Calculated properties

crystal; symmetry; theory; result
Ba-Ca-Sn compound BaCaSn6; #187; r2SCAN; "ε′(633 nm) -5.0; imaginary part of the dielectric function at 633 nm 26"
scandium magnesium arsenide (Sc5MgAs6); #12; r2SCAN; "minimum Sc–As interatomic distance 2.72 angstrom; minimum Mg–As interatomic distance 2.77 angstrom"
calcium indium tin oxide (CaIn2SnO6); #146; r2SCAN; "in-plane electron effective mass m*ab 0.27 m₀; electron effective mass along the c axis 0.29 m₀"
GdAlCO; #166; r2SCAN; formation enthalpy -1.74 eV atom⁻¹
Hg2BF4; Cm; r2SCAN+rVV10; formation enthalpy -2.17 eV atom⁻¹
strontium protactinium uranium sulfide (SrPaUS6); #163; r2SCAN+rVV10; "spin splitting between the valence band edges 0.55 eV; CBM offset between the two spin channels 0.45 eV"
YbAG (Yb3Al5O12); -; r2SCAN; formation enthalpy -3.42 eV atom⁻¹
Ba2Pt6BAs; #166; r2SCAN; product of resistivity and electron mean free path along the least favourable axis 57.6 ×10⁻¹⁶ Ω m²
indium chromium tantalum oxide (InCrTaO6); #102; r2SCAN+U; "elastic stiffness C11 273 GPa; elastic stiffness C12 185 GPa; elastic stiffness C13 165 GPa; elastic stiffness C33 409 GPa; elastic stiffness C44 48.5 GPa; elastic stiffness C66 208 GPa"
Mn-Ni-Pd compound Mn2Ni3Pd3; #47; r2SCAN; "shear modulus 77.8 GPa; E 203 GPa; ν 0.30; theoretical density 9.58 g/cm³; bulk modulus 171 GPa; universal anisotropy index A^U 1.0"
Y-Mg-Pd compound YMg2Pd9; #123; r2SCAN; "reflectivity at 450 nm 58 %; reflectivity at 550 nm 53 %; reflectivity at 633 nm 50 %; reflectivity at 650 nm 50 %"
Mo2Sb3; C2/m; r2SCAN; "elastic stiffness C44 66.2 GPa; elastic stiffness C55 73.9 GPa; elastic stiffness C66 90.3 GPa; elastic stiffness C15 33.2 GPa; elastic stiffness C25 -16.3 GPa; elastic stiffness C35 0.6 GPa"
Sr2B2O5; P21/c; r2SCAN; "linear pressure coefficient of Eg 77.9 meV/GPa; theoretical derivative of the band gap with respect to ln V -5.65 eV; theoretical slope of the minimum direct gap vs. ln(V/V0) -5.65 eV; bulk modulus 72.6 GPa"
Zr-Mn-Cu compound Zr4MnCu3; #123; r2SCAN; "product of resistivity and electron mean free path along the least favourable axis 24.9 ×10⁻¹⁶ Ω m²; current spin polarization 43 %"
FeNi6Pt2; C2/m; r2SCAN; "iron site moment 3.18 Bohr magnetons; platinum site moment 0.29 Bohr magnetons"
Ba-Pd-Al compound Ba2Pd7Al12; #174; r2SCAN; "ratio of absorption cross-section to particle volume for a small sphere suspended in water at wavelengths of 400 to 700 nm 17 μm²/μm³; ratio of absorption cross-section to particle volume for a small sphere suspended in water at wavelengths of 700 to 1350 nm 4.8 μm²/μm³"
FeNb4S8; C2/m; r2SCAN+rVV10; largest sphere-integrated spin magnetisation 3.07 Bohr magnetons
Ca-Y-Zn compound CaY2Zn3; #123; r2SCAN; "elastic stiffness C11 84.6 GPa; elastic stiffness C12 37.2 GPa; elastic stiffness C13 37.4 GPa; elastic stiffness C33 86.2 GPa; elastic stiffness C44 42.2 GPa; elastic stiffness C66 44.2 GPa"
Ta3SiN4; #221; r2SCAN; "n(Ta 5d) per atom summed over filled states 3.3; mean energy of the filled tantalum 5d states measured from the Fermi level -4.63 eV; n(Si 3p) per atom summed over filled states 1.2; mean energy of the filled silicon 3p states measured from the Fermi level -7.18 eV; n(N 2p) per atom summed over filled states 4.1; mean energy of the filled nitrogen 2p states measured from the Fermi level -6.74 eV"
Mg-Ir-Ga compound Mg6IrGa2; #189; r2SCAN; "CIE L* 86; colour parameter a* 1; CIELAB yellow-blue coordinate b* 5; C*ab 5"
niobium gallium antimonide (Nb5Ga2Sb); #140; r2SCAN; "average Nb Bader charge 0.66 e; average Ga Bader charge -0.99 e; average Sb Bader charge -1.30 e"
indium niobium oxide (InNbO4); #30; r2SCAN; "principal EFG component Vzz at the In site -5.70 ×10²¹ V/m²; electric field gradient asymmetry η at the indium nucleus 0.32; magnitude of the In quadrupole coupling constant 106 MHz; highest pure quadrupole resonance frequency of indium 17.6 MHz; principal EFG component Vzz at the Nb site -10.6 ×10²¹ V/m²; electric field gradient asymmetry η at the niobium nucleus 0.88"
Ni-Ag-Bi compound NiAgBi2; #164; r2SCAN; "minimum Ni–Bi interatomic distance 2.74 angstrom; minimum Ni–Ag interatomic distance 2.82 angstrom"
barium tin telluride (BaSn4Te5); #71; r2SCAN+rVV10 shifted to the HSE06 gap; "refractive index at 589 nm for light polarized along a 4.09; refractive index at 589 nm for light polarized along b 3.91; real part of the refractive index for E ∥ c at 589 nm 4.62"
CuGa2AsSe2; #119; HSE06; theoretical band gap 0.89 eV
Ti-Au-Zn compound TiAuZn2; #216; r2SCAN; "n(Ti 3d) per atom summed over filled states 3.3; mean energy of the filled titanium 3d states measured from the Fermi level -2.23 eV; n(Au 5d) per atom summed over filled states 9.6; mean energy of the filled gold 5d states measured from the Fermi level -5.83 eV; n(Zn 3d) per atom summed over filled states 10; mean energy of the filled zinc 3d states measured from the Fermi level -8.01 eV"
Ta2CuZn3; P63/mmc; r2SCAN; "tantalum site moment 0.15 Bohr magnetons; copper site moment 0.03 Bohr magnetons"
strontium protactinium nitride (Sr2PaN3); #70; r2SCAN; "convex hull distance ΔE_hull 0.0 meV atom⁻¹; E_coh per atom 5.55 eV atom⁻¹; theoretical density 7.17 g/cm³; formation energy with SOC -1.513 eV atom⁻¹"
K2NbI4Br2; C2/m; r2SCAN+rVV10; "DOS effective mass md* of the conduction band 2.8 m₀; 300 K effective density of conduction-band states NC 1.2e+20 per cm³; energy difference from the first conduction band to the next with the same spin 0.08 eV; effective hole mass 6.9 m₀; density of states effective mass of holes 9.3 m₀; effective valence band density of states (300 K) 7.1e+20 per cm³"
SrPd2ZnGa; I-4m2; r2SCAN; "interband ε2 at 3 eV 7.3; interband ε2 at 5 eV 3.3"
palladium telluride (Pd4Te); #43; r2SCAN; volume per atom 16.6 A^3/atom
Zr8C3Bi2N3; #164; r2SCAN; theoretical band gap with SOC 0.00 eV